Mo2GaC MAX phase [P63/mmc], +2% uniaxial strain along [1-100] by r2SCAN (remark: without LO-TO splitting) => top zone-centre optical mode 599 1/cm
IrLiTe2 [P-3m1] by LDA (remark: without LO-TO splitting) => top zone-centre optical mode 338 1/cm
Al4Co3Ir [P4/mmm] by r2SCAN (remark: without LO-TO splitting) => top zone-centre optical mode 439 1/cm
Cd5SeTe4 [I-4m2] by r2SCAN (remark: without LO-TO splitting) => top zone-centre optical mode 171 1/cm
C2TiW2 [Immm], cell parameters taken from TiNb2C2 by HSE06 (remark: without LO-TO splitting) => top zone-centre optical mode 672 1/cm
Ti2CuPb [P4/mmm] by AM05 (remark: without LO-TO splitting) => top zone-centre optical mode 289 1/cm
AlAsO6Sr2 [Fm-3m], +1% strain applied along the [111] axis by r²SCAN+D3(BJ)-ATM (remark: without LO-TO splitting) => top zone-centre optical mode 798 1/cm
KAgZnSeS [P-1] by PBEsol (remark: doubtful: it relaxed to a cell whose proportions differ from the given one's by over 8%; without LO-TO splitting) => top zone-centre optical mode 327 1/cm
SrSbBiO6 [P312], -3% uniaxial strain along [11-20] by r2SCAN (remark: without LO-TO splitting) => top zone-centre optical mode 649 1/cm
CaGaNi2 [R-3m] by PET-OMat-S (machine-learned potential) (remark: without LO-TO splitting) => top zone-centre optical mode 261 1/cm
CdPb2Se4Sn [R3m], +0.8% strain applied along the [0001] axis by HSE06 (remark: without LO-TO splitting) => top zone-centre optical mode 161 1/cm
B2InLuO6 [R-3] by MACE-MPA-0 (machine-learned potential) (remark: without LO-TO splitting) => top zone-centre optical mode 1168 1/cm
GeMgO8P2 [C2/m], ε = +2% along [001], all other strain components zero by r2SCAN (remark: without LO-TO splitting) => top zone-centre optical mode 1243 1/cm
CGe3Sn2 [Imm2] by HSE06 (remark: without LO-TO splitting) => top zone-centre optical mode 650 1/cm
ReRh2 [Cmcm], (010) biaxial strain, ε∥ = +2%, ε⊥ = 0 by r2SCAN (remark: without LO-TO splitting) => top zone-centre optical mode 230 1/cm
Fr2Tl2I3Br [Pm], +2% uniaxial strain along [001], other dimensions held by HSE06 (remark: without LO-TO splitting) => top zone-centre optical mode 68 1/cm